## amorphous In-Ga oxide (In:Ga = 2:1), O atom (neighbours Ga at 1.94 Å (which has 4 O), In at 2.17 Å (5 O), In at 2.18 Å (6 O), In at 2.24 Å (6 O)), defect-free, quenched sample 5, rearranged to a lower form, 1 eV broadening, energy scale calibrated to ZnO's measured peak
r2SCAN with a full core hole results
remark: such values missed their lab check; a learned potential made the glass
rising-edge energy at 0.25 Mb in the O K-edge absorption spectrum: 532.27 eV
center of mass of the O K-edge XAS spectrum between 528 and 548 eV: 538.54 eV
oxygen K-edge absorption peak energy (1st of 2 peaks): 533.7 eV
O K-edge absorption peak energy (2nd of 2 peaks): 539.7 eV